We ran rev-vdW-DF2 on N adatom on Mo(110) precovered with 7.1 NH per nm² (surface cell area 1.12 nm²) (remark: this method missed its lab check on clean surfaces; the layer has a lower arrangement that the search missed; the search may have missed a lower arrangement of the layer) and found that its formation energy with NH3(g) and H2(g) as reference states is -0.81 eV and its adsorption energy penalty vs. the clean surface (positive = weaker binding) is 0.14 eV.
We ran r²SCAN on the Cu interstitial in monoclinic HfO2 (No. 14) (charge +1, atom: O with 1 Cu at 1.91 Å and 3 Hf at 2.11 to 2.20 Å, 1.9 Å from the defect) and found that its net Bader charge on O in the ground state is -1.27 e and its O Bader charge variation ΔQ with respect to the perfect lattice is 0.03 e.
When Y on a lattice site in diamond cubic Si (No. 227) (charge 0, spin 1/2, about C1 symmetry, nucleus: Si with 4 Si at 2.34 to 2.36 Å, 5.27 Å from the atom with the most spin) is calculated with r²SCAN on HSE06 geometries (remark: sensitive to the k-mesh), the N↑ − N↓ in the atom's Voronoi cell is 0.027 electrons.
When butylphosphonic acid adsorbed on AlN(0001) with 0.75 ML NH2 + 0.25 ML NH3 on the surface Al atoms (surface cell area 1.00 nm², p = 10 Pa) is calculated with transition-state theory on HSE06-D3(BJ)//r²SCAN+rVV10 (remark: not checked against measurements; the polar slab has an unscreened field), the log10 θ_mol,eq (fractional, non-reactive) at 250 °C is -6.1.
We ran r²SCAN ΔSCF on r²SCAN+rVV10 geometries on a W atom (bonded to 6 F, and to O of the surface) of intact adsorbed WF6 on bare amorphous InGaZnO4 (coverage 0.86 per nm²) (remark: its lab check passed, but had no case like this; one small patch, and a learned potential made the glass; partly dissociated, with a bond stretched by over 18%; its calibration, in a metal, may not carry over; a bond of the surface opens; less sure, as electrons probably drifted into a level that the hole pulls down; functionals disagree widely; less sure for a transition metal in a compound) and found that its W 4f7/2 core-electron binding energy (CEBE) from the adsorbate-free substrate's vacuum level on a scale anchored to one measured line is 43.42 eV.
When few-layer WS2 with 4 layers stacked as AbA–CaC–AbA–BcB (stacking order: bottom → top, anions: uppercase) is calculated with rev-vdW-DF2 with spin-orbit coupling (remark: not checked against measurements), the CBM weight on layer 1 from the bottom is 16 %, the CBM weight on layer 2 from the bottom is 48 %, the CBM weight on layer 3 from the bottom is 28 % and the CBM weight on layer 4 from the bottom is 7 %.
When gaseous SF2Br (name: bromodifluorosulfur) is calculated with binary-encounter-Bethe (BEB) theory on Hartree-Fock orbitals with an ωB97M-V threshold (remark: not checked against measurements), the total ionization cross section at an incident electron energy of 100 eV is 8.01 Å², the total ionization cross section at an incident electron energy of 200 eV is 6.75 Å², the total ionization cross section at an incident electron energy of 500 eV is 4.17 Å² and the total ionization cross section at an incident electron energy of 1000 eV is 2.58 Å².
When gaseous B(tBu)3 is calculated with PBE0-D3(BJ), the permanent dipole moment is 0.10 D, the ε_HOMO is -7.46 eV, the calculated E_LUMO − E_HOMO is 6.83 eV, the zero-point energy (ZPE) is 974.7 kJ mol⁻¹, the molar entropy under standard conditions of pressure, 298 K is 522 J/(mol K) and the wavenumber of the strongest IR-active mode in the harmonic approximation is 3035 cm⁻¹.
We ran r²SCAN+rVV10 on a Zr atom (bonded to 3 N and 5 C) of intact adsorbed ZrCp(NMe2)3 on Si-terminated bare CoSi2(111) surface (outermost trilayer Si-Co-Si) (adsorbed at an areal density of 0.91/nm²) and found that its d_min(Zr–N) is 2.36 Å, its maximum Zr–N bond length is 2.38 Å, its d_min(Zr–C) is 2.65 Å, its maximum Zr–C bond length is 2.76 Å and its height relative to the topmost heavy atom of the surface before adsorption is 2.2 Å.
When the F interstitial in orthorhombic TiSi2 (No. 63) (energetically preferred site, F with 1 Si and 2 Ti neighbors, HF as the F source, H2 released) is calculated with r²SCAN (remark: not checked against measurements), the solution energy without ZPE correction is 3.18 eV and the zero-point-corrected energy of solution ΔE_sol is 3.13 eV.
When the (021) surface of ScSi (Cmcm) (outer planes as cut: Sc/Si/Si/Sc at depths of 0.0/1.1/1.6/2.8 Å, axes: 4.0 × 9.9 × 3.7 Å) is calculated with rev-vdW-DF2 (remark: not checked against measurements), the surface energy σ is 2.05 J/m2.
We ran r²SCAN+rVV10 on GaN (wurtzite), La content 8.33% of cation sites ((0001) layer biaxially strained by 0%, one Ga44La4N48 quasirandom cell, no configurational averaging) and found that its average Bader charge of Ga is 1.65 e, its average Bader charge of La is 1.85 e and its average Bader charge of N is -1.66 e.
When the reaction Al(CH3CH(CH2)CH3)2* + Ti(N(CH3)2)2Cl2* → Al(CH3CH(CH2)CH3)2Cl* + Ti(N(CH3)2)2Cl* on Al-terminated γ-TiAl(110) is calculated with optB88-vdW//rev-vdW-DF2 (remark: the same calculation in rev-vdW-DF2 missed its lab check), the E_TS − E_IS, with the reactants adsorbed separately as the initial state is 0.50 eV.
We ran ωB97M-V//ωB97X-D3(BJ) on the gas-phase dissociation InMe2(NHtBu) → InMe(NHtBu) + CH3 (remark: not checked against measurements) and found that its bond dissociation energy at 0 K is 2.78 eV.
When InP (F-43m) with Cd on 3.7% of the In sites (7.3×10²⁰ cm⁻³) (periodic array of neutral dopants, at the undoped r2SCAN+rVV10 lattice, no spin-orbit coupling) is calculated with HSE06 on r²SCAN geometries (remark: not checked against measurements), the valence band maximum minus Fermi energy for the pristine crystal with an equal number of holes in the rigid-band picture is 0.204 eV and the rigid-band density of states at the Fermi level of the undoped host at the same hole concentration is 5.5e+21 per eV per cm³.
When a two-atom system of uncharged Kr and Sb in free space (spin-polarized (unrestricted), lowest state found) is calculated with scalar-relativistic r²SCAN, the S² expectation value at an internuclear distance of 0.3 Å is 3.78, the S² expectation value at an internuclear distance of 0.35 Å is 3.77, the S² expectation value at an internuclear distance of 0.4 Å is 3.75, the S² expectation value at an internuclear distance of 0.45 Å is 8.76, the S² expectation value at an internuclear distance of 0.5 Å is 8.76 and the S² expectation value at an internuclear distance of 0.6 Å is 8.76.
When a C atom (bonded to H, C and 2 Co) of intact adsorbed dicobalt hexacarbonyl tert-butylacetylene on bare RuAl(110) surface (adsorbed at an areal density of 1.00/nm²) is calculated with r²SCAN ΔSCF on r²SCAN+rVV10 geometries (remark: its lab check passed, but had no case like this; at best metastable, as a reacted form is lower), the C 1s binding energy (referenced to the Fermi level, calibrated to one measured line) is 283.45 eV.
When a Cl atom (in Cl3MoO; bonded to Mo, and to Cu of the surface; one of 2 alike) of the adsorbed product of the step MoOCl4 → MoOCl3* + Cl* on adsorbate-free Cu (111) facet (adsorbed at an areal density of 1.14/nm²) is calculated with RPBE ΔSCF on r²SCAN+rVV10 geometries (remark: its lab check passed, but had no case like this; may be in another magnetic state; the product may have lower forms), the Cl 2p3/2 binding energy (referenced to the Fermi level, calibrated to one measured line) is 198.33 eV.
When Sc-site Ni in monoclinic ordered Sc0.125Al0.875N (No. 8) (chemically ordered alloy) is calculated with DD-RSH-CAM (remark: this method missed its lab check on levels), the full width at half maximum of the emission band at 300 K for electron capture at charge 0 is 0.67 eV.
We ran r²SCAN on r²SCAN+rVV10 geometries on a surface Ru atom (bonded to 9 Ru, and to Si of the adsorbate; level with the adsorbate-free surface's top heavy atom; one of 3 alike) beside the adsorbed product of the step SiH2Cl* → SiH2* + Cl* (earlier: SiH2Cl2 dissociates at its bond to Cl) on adsorbate-free Ru (0001) facet (adsorbed at an areal density of 0.99/nm²) (remark: two H had left the Si atom beforehand, which the equation doesn't show; the product may have lower forms) and found that its Ru Bader charge (ground state) is -0.25 e, its Bader charge on Ru in the core-hole state, including the charge of the hole is -0.50 e and its difference between the highest and lowest initial-state Ru 3d5/2 shifts of like atoms is 0.08 eV.
When an adatom of C on free-standing monolayer 1T-PtSe2 is calculated with HSE (remark: depends on the cell's size; the same atoms are lower as another defect; a hybrid suits the metal reservoir poorly; not checked against measurements), the formation energy when neutral (from graphite) is 4.48 eV.
When Fe on Ga's site in zinc-blende GaAs (F-43m) (neutral, 5 unpaired electrons, 1e20 defects/cm³) is calculated with r²SCAN + T-matrix and Boltzmann transport (remark: this method missed its lab check; leaves out scattering by the defect's spin or reorientation; the change in the bonds probably reaches beyond the atoms calculated), the average inverse relaxation time for phonon-defect scattering at 0.5 THz (force-constant change ΔK only) is 0.015 ns⁻¹, the average inverse relaxation time for phonon-defect scattering at 1 THz (force-constant change ΔK only) is 0.28 ns⁻¹, the average inverse relaxation time for phonon-defect scattering at 1.5 THz (force-constant change ΔK only) is 1.8 ns⁻¹, the average inverse relaxation time for phonon-defect scattering at 2 THz (force-constant change ΔK only) is 8.3 ns⁻¹, the average inverse relaxation time for phonon-defect scattering at 3 THz (force-constant change ΔK only) is 17 ns⁻¹ and the average inverse relaxation time for phonon-defect scattering at 4 THz (force-constant change ΔK only) is 3.0 ns⁻¹.
We ran ωB97M-V//ωB97X-D3(BJ) on the dissociation of gaseous TaF5(OH2) into TaF5 and H2O (remark: not checked against measurements) and found that its bond dissociation energy at 0 K is 0.92 eV.
When vacancy-trapped oxygen in hexagonal Co (No. 194) (ferromagnetic, O with 5 Co neighbors, vacancy formation included, O referenced to gas-phase O2) is calculated with r²SCAN on rescaled RPBE geometries (remark: not checked against measurements; this functional tends to overestimate metals' moments), the solution energy without ZPE correction is 0.36 eV and the heat of solution with the ZPE correction calculated in RPBE is 0.39 eV.